{"compound": "MgGe2O5", "space_group": "Pbam", "method": "HSE06", "calculated energy band gap [eV]": 4.78}
{"compound": "Ba2InO3Br", "space_group": "P4/nmm", "system": "(1 0 0) surface, 8.5 Å slab", "method": "PBEsol", "calculated energy band gap [eV]": 1.58}